vdW-DF-cx gives InHf3N (Pm-3m, #221) (remark: without LO-TO splitting) a maximum zone-center phonon frequency (no LO-TO splitting) of 484 cm⁻¹. EAM (force field) gives CsCl-type CuPd (remark: without LO-TO splitting) a maximum zone-center phonon frequency (no LO-TO splitting) of 205 cm⁻¹. PET-OMat-S (machine-learned potential) predicts that MgPd2Zr (Fm-3m, #225) (remark: without LO-TO splitting) has a maximum zone-center phonon frequency (no LO-TO splitting) of 251 cm⁻¹. GGA-PBEsol gives PdNiGe (P4/nmm) (+1.5% uniaxial strain along [110]) (remark: without LO-TO splitting) a maximum zone-center phonon frequency (no LO-TO splitting) of 300 cm⁻¹. GGA-PBEsol gives ZrAuZn2 (Fm-3m) (remark: without LO-TO splitting) a maximum zone-center phonon frequency (no LO-TO splitting) of 215 cm⁻¹. GGA-PBEsol predicts that ordered Ba0.5Ca0.5Se (P63/mmc, #194) (remark: without LO-TO splitting) has a maximum zone-center phonon frequency (no LO-TO splitting) of 239 cm⁻¹. r²SCAN gives PbAg2Br4 (C2/m, #12) (+0.75% (010) biaxial strain) (remark: doubtful: it relaxed to a cell whose proportions differ from the given one's by over 8%; without LO-TO splitting) a maximum zone-center phonon frequency (no LO-TO splitting) of 152 cm⁻¹. GGA-PBEsol predicts that BNbO4 (F-43m) (+1% biaxial strain in the (001) plane) (remark: without LO-TO splitting) has a maximum zone-center phonon frequency (no LO-TO splitting) of 1107 cm⁻¹. DFT-LDA predicts that GaIrRuV (F-43m, #216) (remark: without LO-TO splitting) has a maximum zone-center phonon frequency (no LO-TO splitting) of 228 cm⁻¹. PET-OMat-S (machine-learned potential) gives HfNa2Rb2Te4 (C222, #21) (remark: without LO-TO splitting) a maximum zone-center phonon frequency (no LO-TO splitting) of 209 cm⁻¹. GGA-PBEsol predicts that Zn2SiO4 (I-42m) (at 3 GPa) (remark: without LO-TO splitting) has a maximum zone-center phonon frequency (no LO-TO splitting) of 910 cm⁻¹. GGA-PBEsol gives CaNiCuSi2 (I-4m2) (remark: without LO-TO splitting) a maximum zone-center phonon frequency (no LO-TO splitting) of 383 cm⁻¹. PET-OMat-S (machine-learned potential) predicts that In5N3Sb2 (R-3m, #166) (remark: without LO-TO splitting) has a maximum zone-center phonon frequency (no LO-TO splitting) of 455 cm⁻¹. SevenNet-0 (machine-learned potential) predicts that PbPdYLi (F-43m, #216) (remark: without LO-TO splitting) has a maximum zone-center phonon frequency (no LO-TO splitting) of 277 cm⁻¹. r²SCAN predicts that MgAuCsTe2 (Cmme, #67) (+3% equibiaxial strain in (010), other strain components zero) (remark: without LO-TO splitting) has a maximum zone-center phonon frequency (no LO-TO splitting) of 273 cm⁻¹. PET-OMAD-S (machine-learned potential) gives MgAg2Cu (I4/mmm) (-2.4% biaxial strain in the (110) plane) (remark: without LO-TO splitting) a maximum zone-center phonon frequency (no LO-TO splitting) of 283 cm⁻¹.